Calculated properties

compound	symmetry	theory	result
monoclinic AlTe	C2/m	r2SCAN meta-GGA	V/N 25.0 Å³/atom
tetragonal AuSrBa2	P4/mmm	DFT-LDA	enthalpy of formation -0.28 eV/atom